DFT results

single W adatom on chlorinated monoclinic HfO2(-111), with 2.3 terminal Cl and 6.9 bridging Cl per nm², any adsorbate–surface reaction included; PBEsol (remark: the same calculation in r2SCAN+rVV10 missed its lab check; may include a change of the surface itself; it reacts with the surface, and a lower structure may well be missing); binding energy relative to the free atom (positive = bound): 4.58 eV
(Gd,Ga):ZrO2, tetragonal P42/nmc, 3.12% Gd plus 3.12% Ga cation-site substitution with compensating vacancies on 1.56% of O sites, no applied stress, one SQS realization with cell contents Zr30GdGaO63; HSE06 on r²SCAN+rVV10 geometries (remark: not checked against measurements; 4f levels left out); computed band gap (counting any defect levels): 5.65 eV
V_In near the a-HfO2/a-In3GaZn2O8 interface, 3.2 angstroms inside the In3GaZn2O8 (amorphous) from interface 1; r2SCAN (remark: one site in one model; one charge is only metastable; the glass itself may hold the carrier; includes a wider rearrangement of the stack; a broken-symmetry spin state; the same calculation in HSE06 missed its lab check); +2/+1 trap level above the valence band edge of amorphous In3GaZn2O8: -0.51 eV
hexagonal La2O3 (space group P-3m1), vacancy of O next to a vacancy of O, charge +1, spin 1/2, on the O site with 6 La at a mean 2.73 Å and the O site with 4 La at a mean 2.39 Å, about Cs symmetry; r²SCAN on HSE06 geometries; summed spin population Σρ(La): 0.74 electrons; summed spin population Σρ(O): 0.26 electrons
antipolar orthorhombic (Pbca) Hf0.5Zr0.5O2 with La on 6.25% of the cation sites and compensating vacancies on 1.56% of the O sites, clamped to the polar phase's (001) plane at +2% biaxial strain, in its own lowest orientation, one quasi-random Hf15Zr15La2O63 cell; r²SCAN+rVV10; volume/cation: 34.56 Å³; (σxx + σyy)/2 with z along the plane normal, tensile positive: 6.5 GPa
Ta (space group Im-3m), Te on Ta's site; RPBE + defect scattering theory; residual resistivity per atomic percent in the dilute limit: 6.73 μΩ cm per at.%
pristine molybdenum (110) substrate, I atom (bonded to 3 Mo of the surface) of reacted HI (split into I (on Mo) and H (on Mo)), adsorbed at an areal density of 0.89/nm²; RPBE ΔSCF on r²SCAN+rVV10 geometries (remark: its lab check passed, but had no case like this; other products may be lower); binding energy Eb of the iodine 3d5/2 level with respect to the Fermi energy after calibration to one experimental line: 620.22 eV
S at the Σ9 (111)/(-1-15)[1-10] asymmetric tilt grain boundary in fcc Cu, number of solute atoms per unit GB area = 1.0 nm⁻²; RPBE (remark: the same calculation in r2SCAN missed its lab check; a lower structure may exist); E_seg at the most stable site (reference: most stable site in bulk Cu, negative = bound): -0.54 eV
gas-phase dissociative ionization e⁻ + GeMe2Cl2 → GeMeCl2 + CH3⁺ + 2 e⁻; ωB97M-V//ωB97X-D3(BJ) (remark: not checked against measurements); thermochemical threshold at 0 K: 13.11 eV
indium gallium zinc oxide (space group P2/m), Hf_In–Zn_Ga pair, cation-ordered structure, lowest-energy configuration for each charge state; r2SCAN (remark: not checked against measurements); lowest principal elastic dipole moment at charge 0 (positive sign: defect expands the lattice): 0.6 eV; middle principal value of the elastic dipole tensor Pij at q = 0 (positive = expands the crystal): 1.3 eV; highest principal component of the elastic dipole tensor, P_max (charge state 0, positive for expansion of the host): 2.1 eV
S substituting for Al at the coincidence interface of Al3Sc(111) with Ta-terminated WC-type TaN(0001), 1 solute per 0.87 nm², 1:4 surface unit cell match, twist angle 0°, TaN strain -1.6% and -1.6%; r2SCAN (remark: this method missed its lab check; an idealized interface, with no sites tried inside the TaN; the host has moments that may be an artifact; the conductor would break within itself first); Rice-Wang change in cleavage work per impurity atom (negative when embrittling), impurity left on the Al3Sc side of the cleaved interface: -1.57 eV; solute effect on work of separation, ΔW_sep per unit area, solute on the Al3Sc cleavage surface: -0.29 J/m²
As substituting for Si at the Σ5 (210)[001] symmetric tilt grain boundary in diamond-cubic Si, substituting on the most compressed Si site, charge +1, one solute atom per 0.99 nm²; r2SCAN (remark: not checked against measurements; no finite-size charge correction); segregation energy ΔE_seg from a bulk Si substitutional site (negative if bound): -0.06 eV
gas-phase ion-pair formation e⁻ + Sb2 → Sb⁺ + Sb⁻ + e⁻, parent molecule: diantimony; CCSD(T)//ωB97X-D3(BJ) (remark: not checked against measurements; an atom's spin-orbit lowering may be too small); thermochemical threshold at 0 K: 10.33 eV
SiF3CH3* → CH3* + SiF3* on Si-terminated tetragonal WSi2(112); RPBE//rev-vdW-DF2; Ea,app (from the gas-phase reactant): 1.85 eV
gaseous MoF5(NHtBu), name: (tert-butylamido)pentafluoromolybdenum; r²SCAN-D4//ωB97X-D3(BJ) (remark: not checked against measurements); IE_v: 10.09 eV; vertical first electron affinity: 2.35 eV; adiabatic electron affinity (EA_a): 3.09 eV; vertical detachment energy (VDE) of the anion: 3.33 eV
hafnium monosilicide (space group Pnma), migration of a lattice Si atom into a neighboring V_Si site, hop length 3.63 Å, hop vector (0.5, 0, -0.22) in units of the lattice vectors a, b, c; RPBE (remark: not checked against measurements); migration energy Em: 3.20 eV
alpha-LiBi, r2SCAN lattice parameters and atomic positions; HSE06 + Boltzmann transport with a constant mean free path (remark: not checked against measurements); relative resistivity change in a transverse magnetic field (orbital effect, averaged over three axes, B times mean free path of 100 T nm): 1.1 %; relative resistivity change in a transverse magnetic field (orbital effect, averaged over three axes, B times mean free path of 1000 T nm): 28 %; orbital LMR at B × MFP = 100 T nm (mean of three axes): 0.23 %; orbital LMR at B × MFP = 1000 T nm (mean of three axes): 5.6 %
freestanding Hf0.5Zr0.5O2 membrane with (011) faces and 8 cation layers, derived from the polar oIII polymorph (Pca2_1), polar along c, Hf and Zr ordered in alternate layers, after adsorption of 4 H2O on each face of the 37 Å² cell; r²SCAN+rVV10 (remark: not checked against measurements); parent-crystal ΔE vs. bulk monoclinic (P21/c): 38.7 meV per cation
reaction Al(N(CH3)2)(EtCp)* → Al(N(CH3)2)* + (EtCp)* on Al-terminated RuAl(100); RPBE//rev-vdW-DF2 (remark: this method puts whole depositions too far uphill); reaction energy with each species adsorbed separately: 0.05 eV
F2 on Cl-terminated Si0.5Ge0.5(100)-(2×1), with one Cl per dimer atom, not dissociated, surface concentration 0.82E14 cm-2; r²SCAN+rVV10 (remark: one random arrangement of the alloy; at best metastable, as a reacted form is lower in r2SCAN+rVV10); min. nonbonded d(F···Cl), F in adsorbate, Cl in surface: 2.67 Å; largest change in d(F–F) from the free to the adsorbed molecule: 0.026 Å
surface reaction Mo(CO)3(ads) → Mo(CO)2(ads) + CO(ads) on Mo/N-terminated β-Mo2N(001); harmonic transition-state theory on RPBE//rev-vdW-DF2 (remark: the saddle has no imaginary mode on a rigid slab); log₁₀ of the forward rate constant kf (s⁻¹) at 200 °C: 9.1; log₁₀ of the forward rate constant kf (s⁻¹) at 300 °C: 9.8; log₁₀ of the forward rate constant kf (s⁻¹) at 400 °C: 10.2
alpha-quartz germanium oxide, Mg_i center; DD-RSH-CAM; distance between Mg and its nearest neighbor O in the +2 charge state: 2.03 Å; distance between Mg and its nearest neighbor O in the 0 charge state: 1.82 Å
hydroxylated alpha-Al2O3 (0001) surface with 15.3 bridging OH groups per square nanometre, reaction O-H* + O-HfCl3* → (O)2HfCl2* + HCl (later ligand exchange; following O-H* + HfCl4 → O-HfCl3* + HCl; the grafted Hf is bonded to one O and two OH of the surface), surface cell area 1.37 nm²; transition-state theory on RPBE//r²SCAN+rVV10 (remark: r2SCAN+rVV10 missed its lab check on barriers; a lower path may exist; the products lie above the transition state); log₁₀ of the first-order rate constant for barrier crossing at 100 °C, in s⁻¹: -8.5; log₁₀ of the first-order rate constant for barrier crossing at 200 °C, in s⁻¹: -4.0; log₁₀ of the first-order rate constant for barrier crossing at 300 °C, in s⁻¹: -1.1; log₁₀ of the first-order rate constant for barrier crossing at 400 °C, in s⁻¹: 1.0
gas-phase reaction MoO2Br2 + SiH(OSiH3)3 → MoO2(Si(OSiH3)3)Br + HBr, second reactant: a molecular model of a hydride; surface modeled: silica; r²SCAN-D4//ωB97X-D3(BJ) (remark: not checked against measurements; another of the model's groups binds in the highest saddle, which may lie too low); enthalpy of the singlet transition state relative to the separated reactants at 298 K: 149.0 kJ/mol